Simulation summary

Within r2SCAN+rVV10 shifted to the HSE06 gap, SrAg<sub>2</sub>Te<sub>2</sub> (#62) is found to have a refractive index for 589 nm light polarised parallel to the a-axis of 3.66, a refractive index along the b axis at 589 nm of 2.97 and an index of refraction for c-polarized light (589 nm) of 3.89. BaLaAuTe<sub>2</sub>Se (#63) was studied in r2SCAN+rVV10 shifted to the HSE06 gap, where its refractive index for 589 nm light polarised parallel to the a-axis equals 3.41, its refractive index along the b axis at 589 nm equals 3.45 and its index of refraction for c-polarized light (589 nm) equals 3.29. Within r2SCAN+rVV10 shifted to the HSE06 gap, Rb<sub>3</sub>SrCd<sub>2</sub>Cl<sub>9</sub> (#164) is found to have an ordinary index n<sub>o</sub> at 589 nm (E ⊥ c) of 1.70 and an index of refraction for c-polarized light (589 nm) of 1.71. Within r2SCAN+rVV10 shifted to the HSE06 gap, Rb2CdPuS4 (P2/m) is found to have a refractive index at 589 nm nearly parallel to a* of 2.21, a principal index of refraction at λ = 589 nm with vibration direction 3° from c of 2.28 and a refractive index along the b axis at 589 nm of 2.33. CuAl<sub>3</sub>Se<sub>5</sub> (#1) was studied in r2SCAN shifted to the HSE06 gap, where its principal index of refraction at λ = 589 nm with vibration direction 48° from c equals 2.55, its 589 nm refractive index along an indicatrix axis inclined at 16° to a equals 2.57 and its principal index of refraction at λ = 589 nm with vibration direction 52° from c equals 2.59. Within r2SCAN shifted to the HSE06 gap, Cs2Te4O9 (I-42d) is found to have an ordinary index n<sub>o</sub> at 589 nm (E ⊥ c) of 2.02 and an index of refraction for c-polarized light (589 nm) of 2.03. Within r2SCAN+U shifted to the HSE06 gap, CoTe<sub>2</sub>O<sub>5</sub> (#60) is found to have a refractive index for 589 nm light polarised parallel to the a-axis of 2.19, a refractive index along the b axis at 589 nm of 2.23 and an index of refraction for c-polarized light (589 nm) of 2.25. Tl<sub>2</sub>PbIn<sub>2</sub>Cl<sub>6</sub> (#12) was studied in r2SCAN+rVV10 shifted to the HSE06 gap, where its refractive index (589 nm, nearly ⊥ ab plane) equals 2.17, its 589 nm refractive index along an indicatrix axis inclined at 5° to a equals 2.19 and its refractive index along the b axis at 589 nm equals 2.30. Within r2SCAN shifted to the HSE06 gap, Ca<sub>3</sub>B<sub>2</sub>N<sub>4</sub> (#12) is found to have a refractive index (589 nm, nearly ⊥ ab plane) of 1.93, a refractive index along the b axis at 589 nm of 1.94 and a 589 nm refractive index along an indicatrix axis inclined at 9° to a of 2.31. K2MoBr5Cl (C2) was studied in r2SCAN+U+rVV10 shifted to the HSE06 gap, where its 589 nm refractive index along an indicatrix axis inclined at 3° to a equals 2.03, its refractive index (589 nm, nearly ⊥ ab plane) equals 2.03 and its refractive index along the b axis at 589 nm equals 2.19. Within r2SCAN+rVV10 shifted to the HSE06 gap, Rb<sub>3</sub>YPu<sub>2</sub>S<sub>6</sub> (#12) is found to have an index of refraction at 589 nm for light polarized perpendicular to the ab-plane of 2.07, a refractive index for 589 nm light polarised parallel to the a-axis of 2.27 and a refractive index along the b axis at 589 nm of 2.29. Within r2SCAN shifted to the HSE06 gap, Rb2MgNp3O12 (R-3m) is found to have an ordinary index n<sub>o</sub> at 589 nm (E ⊥ c) of 2.06 and an index of refraction for c-polarized light (589 nm) of 1.96. Within r2SCAN shifted to the HSE06 gap, RaBiO<sub>3</sub> (#12) is found to have a principal index of refraction at λ = 589 nm with vibration direction 6° from c of 1.47, a refractive index along the b axis at 589 nm of 1.51 and a refractive index at 589 nm nearly parallel to a* of 1.49. Cs3K(SeO3)2 (P-3m1) was studied in r2SCAN shifted to the HSE06 gap, where its ordinary index n<sub>o</sub> at 589 nm (E ⊥ c) equals 1.72 and its index of refraction for c-polarized light (589 nm) equals 1.64. Ba2CmWO6 (C2/m) was studied in r2SCAN+U shifted to the HSE06 gap, where its refractive index along the b axis at 589 nm equals 2.37, its principal index of refraction at λ = 589 nm with vibration direction 13° from c equals 2.38 and its 589 nm refractive index along an indicatrix axis inclined at 48° to a equals 2.47. Within r2SCAN shifted to the HSE06 gap with spin–orbit coupling, KPbBr3 (R3c) is found to have an ordinary index n<sub>o</sub> at 589 nm (E ⊥ c) of 2.27 and an index of refraction for c-polarized light (589 nm) of 2.23.